Simulation summary

| compound | space group | case | method | remark | result |
|---|---|---|---|---|---|
| In2Ga4Te5Se | Cm | - | OFR2 | - | electron effective mass m* 0.20 m0 |
| Mg2 Pb5 Se2 Te5 | R3m | - | GFN1-xTB (tight binding) | - | V/N 26 Å3/atom |
| lanthanum zirconate pyrochlore | - | under biaxial strain of +2.4% in the (111) plane, other dimensions fixed | r2SCAN+SOC | - | energy difference ΔE with respect to the unstrained lattice 19.41 meV per atom; mean in-plane stress σ$_∥$ (positive = tensile) 8.509 GPa |
| Ga1 U1 | Cmmm | Cmmm symmetry prior to relaxation | HSE06 | doubtful | magnetization M 0.9 μB per atom |